Computed values

AgMgCrF6 in P-31c
functional: r2SCAN+U
rms displacement at 298 K (Ag, c): 0.108 Å
rms displacement at 298 K (Ag, perpendicular to c): 0.130 Å
rms displacement at 298 K (Mg, c): 0.134 Å
rms displacement at 298 K (Mg, perpendicular to c): 0.096 Å
rms displacement at 298 K (Cr, c): 0.118 Å
rms displacement at 298 K (Cr, perpendicular to c): 0.090 Å

SrMg<sub>2</sub>(AsO<sub>4</sub>)<sub>2</sub> in #2
functional: r2SCAN meta-GGA
rms displacement at 298 K (Sr, a): 0.101 Å
rms displacement at 298 K (Sr, b): 0.097 Å
rms displacement at 298 K (Sr, c): 0.087 Å
rms displacement at 298 K (Mg, a): 0.077 Å
rms displacement at 298 K (Mg, b): 0.096 Å
rms displacement at 298 K (Mg, c): 0.090 Å

Na2Ni(SeO4)2·2H2O in P-1
functional: r2SCAN+U
rms displacement at 298 K (H, a): 0.175 Å
rms displacement at 298 K (H, b): 0.173 Å
rms displacement at 298 K (H, c): 0.151 Å
rms displacement at 298 K (Se, a): 0.081 Å
rms displacement at 298 K (Se, b): 0.090 Å
rms displacement at 298 K (Se, c): 0.090 Å

CaBi<sub>6</sub>O<sub>4</sub>(PO<sub>4</sub>)<sub>4</sub> in #2
functional: r2SCAN meta-GGA
rms displacement at 298 K (Ca, a): 0.131 Å
rms displacement at 298 K (Ca, b): 0.095 Å
rms displacement at 298 K (Ca, c): 0.119 Å
rms displacement at 298 K (Bi, a): 0.084 Å
rms displacement at 298 K (Bi, b): 0.084 Å
rms displacement at 298 K (Bi, c): 0.089 Å

CuZrTiO<sub>5</sub> in #19
functional: r2SCAN meta-GGA
rms displacement at 298 K (Cu, a): 0.090 Å
rms displacement at 298 K (Cu, b): 0.072 Å
rms displacement at 298 K (Cu, c): 0.081 Å
rms displacement at 298 K (Zr, a): 0.068 Å
rms displacement at 298 K (Zr, b): 0.071 Å
rms displacement at 298 K (Zr, c): 0.075 Å

FeGeF<sub>6</sub> in #2
functional: r2SCAN+U
rms displacement at 298 K (Fe, a): 0.098 Å
rms displacement at 298 K (Fe, b): 0.096 Å
rms displacement at 298 K (Fe, c): 0.091 Å
rms displacement at 298 K (Ge, a): 0.090 Å
rms displacement at 298 K (Ge, b): 0.089 Å
rms displacement at 298 K (Ge, c): 0.084 Å

SrLaMgRuO₆ in Pc
functional: r2SCAN meta-GGA
rms displacement at 298 K (Mg, a): 0.068 Å
rms displacement at 298 K (Mg, b): 0.068 Å
rms displacement at 298 K (Mg, c): 0.069 Å
rms displacement at 298 K (Ru, a): 0.054 Å
rms displacement at 298 K (Ru, b): 0.055 Å
rms displacement at 298 K (Ru, c): 0.055 Å

SbSiTe₃ in R3̄
functional: r2SCAN+rVV10
rms displacement at 298 K (Sb, c): 0.173 Å
rms displacement at 298 K (Sb, perpendicular to c): 0.125 Å
rms displacement at 298 K (Si, c): 0.149 Å
rms displacement at 298 K (Si, perpendicular to c): 0.116 Å
rms displacement at 298 K (Te, c): 0.153 Å
rms displacement at 298 K (Te, perpendicular to c): 0.125 Å

Ga<sub>4</sub>SnO<sub>8</sub> in #12
functional: r2SCAN meta-GGA
rms displacement at 298 K (O, a): 0.079 Å
rms displacement at 298 K (O, b): 0.068 Å
rms displacement at 298 K (O, c): 0.077 Å

RbLaSe<sub>2</sub> in #166
functional: r2SCAN+rVV10
rms displacement at 298 K (Rb, c): 0.120 Å
rms displacement at 298 K (Rb, perpendicular to c): 0.140 Å
rms displacement at 298 K (La, c): 0.110 Å
rms displacement at 298 K (La, perpendicular to c): 0.090 Å
rms displacement at 298 K (Se, c): 0.108 Å
rms displacement at 298 K (Se, perpendicular to c): 0.104 Å

YCo<sub>3</sub>O<sub>6</sub> in #12
functional: r2SCAN+U
rms displacement at 298 K (O, a): 0.062 Å
rms displacement at 298 K (O, b): 0.062 Å
rms displacement at 298 K (O, c): 0.066 Å

LaCr4Al8 in I4/mmm
functional: r2SCAN meta-GGA
rms displacement at 298 K (La, c): 0.072 Å
rms displacement at 298 K (La, perpendicular to c): 0.068 Å
rms displacement at 298 K (Cr, c): 0.069 Å
rms displacement at 298 K (Cr, perpendicular to c): 0.069 Å
rms displacement at 298 K (Al, c): 0.085 Å
rms displacement at 298 K (Al, perpendicular to c): 0.078 Å

Ba<sub>3</sub>SrRu<sub>2</sub>O<sub>9</sub> in #164
functional: r2SCAN meta-GGA
rms displacement at 298 K (O, c): 0.111 Å
rms displacement at 298 K (O, perpendicular to c): 0.106 Å

Zr2Ru3Sb2 in R3m
functional: r2SCAN meta-GGA
rms displacement at 298 K (Zr, c): 0.060 Å
rms displacement at 298 K (Zr, perpendicular to c): 0.060 Å
rms displacement at 298 K (Ru, c): 0.059 Å
rms displacement at 298 K (Ru, perpendicular to c): 0.058 Å
rms displacement at 298 K (Sb, c): 0.062 Å
rms displacement at 298 K (Sb, perpendicular to c): 0.060 Å

BaSrCuO<sub>3</sub> in #12
functional: r2SCAN meta-GGA
rms displacement at 298 K (Ba, a): 0.075 Å
rms displacement at 298 K (Ba, b): 0.081 Å
rms displacement at 298 K (Ba, c): 0.080 Å
rms displacement at 298 K (Sr, a): 0.074 Å
rms displacement at 298 K (Sr, b): 0.080 Å
rms displacement at 298 K (Sr, c): 0.079 Å

Cu2CdGeTe4 in I-42m
functional: r2SCAN+rVV10
rms displacement at 298 K (Cu, c): 0.140 Å
rms displacement at 298 K (Cu, perpendicular to c): 0.133 Å
rms displacement at 298 K (Cd, c): 0.140 Å
rms displacement at 298 K (Cd, perpendicular to c): 0.134 Å
rms displacement at 298 K (Ge, c): 0.100 Å
rms displacement at 298 K (Ge, perpendicular to c): 0.106 Å